{"compound": "amorphous SiO2 with 4.1 OH/nm²", "system": "reaction [C2H3O2]* + Hf(NO3)4 → NO3* + [C2H3O2]Hf(NO3)3 at a full inhibitor layer of acetic acid (bound by AcOH + OH* → C2H3O2* + H2O; 3.4 per nm²), less one molecule per cell,, 1.45 nm² surface unit cell, gas-phase pressure of 10 Pa", "method": "transition-state theory on optB88-vdW//r2SCAN+rVV10", "remark": "not checked against measurements; one patch of a glass that a learned potential made; the slab has a lower form; with estimated vibrations", "log₁₀ of the net reaction rate per surface site (s⁻¹) at 150 °C, side reactions ignored": -10.7, "log₁₀ of the net reaction rate per surface site (s⁻¹) at 250 °C, side reactions ignored": -7.7, "log₁₀ of the net reaction rate per surface site (s⁻¹) at 350 °C, side reactions ignored": -6.9}
{"compound": "yttrium aluminum garnet (Y3Al5O12)", "system": "W_Al, Wyckoff site 16a, coordination number 6 with O ligands, mean distance 1.92 Å, each chemical potential equal to the energy per atom of the pure element", "method": "HSE06", "remark": "a hybrid suits this metal reservoir poorly; not checked against measurements", "formation energy at the VBM for charge state -1 [eV]": 11.77}
{"compound": "Hf5NiSn3", "space_group": "No. 193", "system": "r2SCAN-relaxed structure", "method": "r2SCAN with spin–orbit coupling", "average Fermi velocity [×10⁵ m/s]": 3.00}
{"compound": "amorphous Si2N2O surface terminated with 1.7 NH2, 3.4 OH and 3.4 NH groups per nm²", "system": "reaction PH3 → PH2* + H* (with the H going to the surface's N or O, opening one of the surface's Si-N bonds), 1.18 nm² surface unit cell, gas-phase pressure of 10 Pa", "method": "transition-state theory on rev-vdW-DF2//r2SCAN+rVV10", "remark": "this method missed its lab check on sticking probabilities; its edge-sharing tetrahedra may be unusually reactive; one patch of a glass that a learned potential made; the slab has a lower form", "activation energy for reaction out of the adsorbed state from the Arrhenius equation at 250 °C [eV]": 1.81, "common logarithm of the forward reaction rate coefficient (per second, from the adsorbed state) at 250 °C": -6.3, "log10 of the backward rate constant (s⁻¹) at 250 °C": 0.6, "log10(r_fwd / s⁻¹) per site at 250 °C, reverse reaction neglected": -14.3}
{"compound": "adsorbed C2H6 on Al/Rh-terminated RhAl(110)", "method": "optB88-vdW//rev-vdW-DF2", "remark": "the same calculation in rev-vdW-DF2 missed its lab check", "energy of adsorption (negative = exothermic) [eV]": -0.29, "formation energy with CH4(g) and H2(g) as reference states [eV]": 0.42}
{"compound": "gaseous SbCl4⁺", "system": "singlet, cation of: antimony tetrachloride", "method": "ωB97X-D3(BJ)", "E_ZPE [eV]": 0.153, "minimum harmonic frequency ω_min [cm-1]": 110, "harmonic wavenumber of the highest-frequency mode [cm-1]": 471}
{"compound": "Si(100)-(2×1), with one OH and one H on each dimer, and every OH on the same side of the row", "system": "etch step (*Si)2(*SiH)Si(OH) + HF(g) → (*Si)(*SiH)SiF(OH) + *SiH (HF breaking the Si-Si back bond), 1.18 nm² cell", "method": "transition-state theory on r2SCAN+rVV10", "remark": "this method missed its lab check on barriers", "log10 of the rate of passing over the activation barrier in s⁻¹ per available site, gas reactant at 1 Torr, 250 °C": -6.7, "log10 of the rate of passing over the activation barrier in s⁻¹ per available site, gas reactant at 1 Torr, 600 °C": -2.7, "log10 of the unimolecular rate constant in s⁻¹ at 25 °C, adsorbed state to transition state": -15.4, "log10 of the unimolecular rate constant in s⁻¹ at 250 °C, adsorbed state to transition state": -3.1, "log10 of the unimolecular rate constant in s⁻¹ at 600 °C, adsorbed state to transition state": 3.4}
{"compound": "Si4O5N2 on Si(001)", "system": "Si dangling bond (backed by three Si, a centre of the Pb family) with added OH near the interface, 0.9 Å into the Si from interface 1", "method": "HSE06", "remark": "one site in one model", "total spin moment in charge state 0 [Bohr magnetons]": 0.00}